Computed values

Q: What does r²SCAN give for the H–Au complex (Hᵢ–Au(Si)) in Si (in its lowest form at each charge)?
A: The relaxation volume in charge state +1 with the Fermi level at the valence band maximum is 6.5 Å^3, the relaxation volume in charge state +1 with the Fermi level at the conduction band minimum is 3.6 Å^3, the minimum dE_f/dε over defect orientations for biaxial tensile strain in the (001) plane, q = +1, EF at the VBM is -177 meV/%, the max. slope of formation energy vs. (001) biaxial tensile strain across orientational variants of the defect, q = +1, EF = VBM is 14 meV/%, the minimum ∂E_form/∂ε over orientations, uniaxial tension along [110] with lateral relaxation, charge state +1, Fermi level at Ev is -122 meV/% and the formation energy change per unit tensile strain under [110] uniaxial stress, highest value over orientations, q = +1, EF at the valence band maximum is 18 meV/%.

Q: What does r²SCAN give for the La–Ga complex (La(Zr)–Ga(Zr)) in baddeleyite (ZrO₂) (charge -2, atom: Ga with 6 O at 1.89 to 2.18 Å, part of the defect)?
A: The ground-state Bader charge of Ga is 1.99 e.

Task: estimate the harmonic transition-state theory on r2SCAN+rVV10//rev-vdW-DF2 result for the reaction MoF5* → MoF4* + F* on Si-terminated Mo3Si(110) precovered with 14.8 F per nm² (1.35 nm² cell) (remark: the same calculation in rev-vdW-DF2 missed its lab check on clean surfaces' barriers; the surface itself rearranges; an adsorbed state may be short-lived; the layer has a lower arrangement that the search missed; the layer rearranges into a higher form than its reference, and a lower one may exist; may include a further rebuilding of the surface; only an estimate, as no saddle converged; may be too fast, as any rise to the separated fragments isn't counted).
Answer: 200 °C forward rate constant, log10(k/s⁻¹) -3.1, 300 °C forward rate constant, log10(k/s⁻¹) -0.5 and 400 °C forward rate constant, log10(k/s⁻¹) 1.4

Q: What does harmonic transition-state theory on r2SCAN+rVV10//rev-vdW-DF2 give for CH₃NCH(a) → CH₃N(a) + CH(a), CoSi₂(110), Co/Si termination (remark: the same calculation in rev-vdW-DF2 missed its lab check on barriers)?
A: The 200 °C forward rate constant, log10(k/s⁻¹) is 2.2, the 300 °C forward rate constant, log10(k/s⁻¹) is 4.0, the 400 °C forward rate constant, log10(k/s⁻¹) is 5.2 and the log10(k_rev/s⁻¹) at 300 °C, per site at unit coverages is -2.8.

Task: estimate the PBEsol ΔSCF on HSE06 geometries result for an In atom (bonded to 5 O at 2.00 to 2.28 Å; 3.6 Å from the defect's centre; 2.9 Å into the amorphous In3GaZn2O8 from the interface) at N on O's site with added H (charge +5; spin moment 1 μB; 1.8 Å into the amorphous In3GaZn2O8 from the interface) in a stack of amorphous HfO2 on amorphous In3GaZn2O8 (remark: atoms' shifts narrowly missed their lab check; one small model of the interface; includes a wider rearrangement of the stack; atoms move off their sites).
Answer: initial-state contribution to the In 3d core-level shift relative to the mean line position inside defect-free amorphous In₃GaZn₂O₈ 0.63 eV and total minus initial-state In 3d BE shift, both measured from the mean line inside the amorphous In₃GaZn₂O₈ with the defect absent -0.09 eV

Task: estimate the r²SCAN result for an O atom (bonded to 2 Ga and 1 Zn at 1.85 to 2.02 Å) in amorphous ternary oxide containing gallium and zinc in a mole ratio of 2 to 1 (defect-free, quenched sample 4) (remark: such values missed their lab check; a learned potential made the glass).
Answer: ¹⁷O QCC (C_Q) 4.77 MHz and ηQ 0.59

Q: What does r2SCAN ΔSCF give for Mg on C's site next to S on C's site in C [Fd-3m] (charge 0, atom: S with 3 C at 1.74 Å and 1 Mg at 2.15 Å, part of the defect) (remark: such values missed their lab check, which had only other elements; one k-point can split like atoms by about 0.3 eV)?
A: The S 2p XPS chemical shift vs. S on the C site (q = +2) is -4.71 eV, the initial-state component of the S 2p XPS chemical shift, referenced to sulfur substituting for carbon in the +2 charge state is -4.68 eV and the S 2p XPS shift due to final-state effects (referenced to sulfur substituting for carbon in the +2 charge state) is -0.03 eV.

Task: estimate the PBEsol ΔSCF on r2SCAN+rVV10 geometries result for an O atom (in a molecule with no bond to the surface; bonded to H and C; donating an H bond to O) of intact adsorbed 2,2,6,6-tetramethyl-3,5-heptanedione (enol) on Si₃N₄(0001) (β phase, NH₂: 6.0 nm⁻², NH: 6.0 nm⁻²) (coverage 0.67 per nm²) (remark: not checked against measurements).
Answer: core-level O 1s binding-energy shift (relative to O bonded to H and C in gaseous Hthd) -0.70 eV